crystal	symmetry	system	functional	result
P$_2$O$_5$	Fdd2	-	HSE06	κ$_{lat}$ (a axis, 300 K, HSE06 BTE) 5.34 W/(m·K); HSE06 phonon thermal conductivity in the b direction at 300 K from Boltzmann transport theory 3.26 W/(m·K); lattice part of the thermal conductivity parallel to c at 300 K (Boltzmann transport theory, HSE06 hybrid DFT) 2.65 W/(m·K); phonon MFP at 50% of cumulative κ$_L$ at 300 K from the HSE06 Boltzmann transport equation 6.2 nm; isotopically pure mean κ$_L$ at 300 K (HSE06, BTE) 3.75 W/(m·K); four-phonon scattering fraction for heat-carrying phonons at 300 K (BTE, HSE06) 31.2 %
CuZn2InSe4	I-42m	-	r2SCAN	κ$_{ph}$,a (300 K, r2SCAN BTE) 8.24 W/(m·K); b-axis lattice thermal conductivity at 300 K from the Boltzmann transport equation with r2SCAN 8.24 W/(m·K); κ$_L$ along c at 300 K (r2SCAN-BTE) 8.21 W/(m·K); MFP below which phonons contribute 50% of κ$_{lat}$ at 300 K (r²SCAN, BTE) 118.0 nm; r2SCAN-BTE orientationally averaged lattice thermal conductivity at 300 K in the isotopically pure limit 8.34 W/(m·K); 4ph scattering rate Γ$_{4ph}$ normalised by the total rate for heat-carrying modes at 300 K (BTE with r2SCAN force constants) 14.8 %
BaPdS$_2$	Cmcm	-	r2SCAN	ε$_∞$ (r2SCAN) 7.01
Al$_2$Si$_2$O$_7$	C2/c	-	AMSET (on r2SCAN's bands)	electron drift mobility in the photodiode 163.9 cm² V⁻¹ s⁻¹; hole mobility in the photodiode 5.7 cm² V⁻¹ s⁻¹
TaB	Cmcm	-	r2SCAN	formation energy per atom -0.88 eV per atom
Gd$_3$GaO$_6$	Cmc2$_1$	(110) slab	r2SCAN	ionization potential (IP) 5.36 eV
CaTi(BO$_3$)$_2$	R-3	-	HSE06	computed energy band gap 4.91 eV
Ta$_2$Cr	I4/mmm	(103) slab	r2SCAN+rVV10	E$_{surf}$ 3.03 J/m²